{"compound": "cubic BN", "system": "magnesium-for-boron substitution (Mg_B), charge -1", "method": "r2SCAN", "displacement of Mg from the lattice site [Å]": 0.00}
{"compound": "beta-Si3N4", "space_group": "P6_3/m, #176", "system": "magnesium-for-silicon substitution (Mg_Si), charge -2", "method": "r2SCAN", "displacement of Mg from the lattice site [Å]": 0.07}
{"compound": "GaInZnO4", "space_group": "R3m, #160", "system": "magnesium-for-indium substitution (Mg_In), ordered model, charge +1", "method": "r2SCAN", "displacement of Mg from the lattice site [Å]": 0.23}
{"compound": "cubic diamond (C)", "system": "substitutional magnesium atom (Mg_C), charge +1, 3 unpaired electrons", "method": "r2SCAN", "displacement of Mg from the lattice site [Å]": 0.01}
{"compound": "zinc-blende GaSb", "space_group": "F-43m", "system": "Mg on Ga's site, charge -1", "method": "r2SCAN", "displacement of Mg from the lattice site [Å]": 0.00}